DFT results

When C10H10Cl6CoN2 in P-1 is calculated with r²SCAN+rVV10, the E(VB) − E(VB−1) in the spin channel of the valence-band maximum is 0.00 eV and the absolute energy difference between the majority- and minority-spin VBMs is 0.91 eV.
When F6NO2P in Cmmm, no. 65 is calculated with r²SCAN+rVV10 shifted to the HSE06 gap, the lowest photon energy with direct absorption coefficient α_dir ≥ 1 μm⁻¹ is 5.80 eV, the calculated E_onset − E_g is 0.23 eV, the lowest photon energy with direct absorption coefficient α_dir ≥ 10 μm⁻¹ is 6.81 eV, the α_dir(589 nm) is 0.00 per μm and the limiting efficiency of a 0.5-micrometre-thick solar cell based on the direct absorption spectrum is 0.0 %.
When As3Ca2GaNi4 in P-4m2, no. 115 is calculated with r²SCAN, the ε″ (interband, 0.5 eV) is 48, the ε″ (interband, 0.75 eV) is 32, the ε″ (interband, 1 eV) is 25, the ε″ (interband, 1.25 eV) is 18, the ε″ (interband, 1.5 eV) is 15 and the ε″ (interband, 2 eV) is 12.
When BrHgInSe in P3m1, no. 156 is calculated with r²SCAN + SOC, the energy separation of the spin-split valence bands is 45 meV, the magnitude of the conduction-band spin splitting is 7 meV and the SOC-induced spin-splitting parameter α (conduction band) is 0.34 eV Å.
We ran r²SCAN+rVV10 on GeI2 in R-3m, no. 166 and found that its shortest Ge–I distance is 3.00 Å.
We ran r²SCAN+rVV10 on Mg2Al2Po5 in P-3m1 and found that its shortest Al–Po distance is 2.62 Å and its shortest Mg–Po distance is 2.94 Å.
We ran r²SCAN on C2K3O6 in Pnnm, no. 58 and found that its magnetic moment per atom is 0.1 μ_B/atom.
We ran r²SCAN on LaMgY2 in P4mm, no. 99 and found that its magnetic moment per atom is 0.0 μ_B/atom.
We ran r²SCAN on CoNiSn6 in C2/m and found that its reflectance trough wavelength is 450 nm and its reflectivity at the bottom of the spectral dip is 60 %.
When Sr2Ag2Ga in C2/m is calculated with r²SCAN, the Re ε_r at 633 nm wavelength is -6.3 and the dielectric loss factor ε″ at 633 nm wavelength is 13.
We ran r²SCAN+rVV10 on AsGeTe2Y4 in P2/m, no. 10 and found that its mean Bader atomic volume of yttrium is 16.4 Å3, its mean Bader atomic volume of germanium is 35.3 Å3, its mean Bader atomic volume of arsenic is 34.5 Å3 and its mean Bader atomic volume of tellurium is 40.3 Å3.
When As3Au4Ba in P4/mmm, no. 123 is calculated with r²SCAN, the g(E_F) is 0.27 per eV per atom.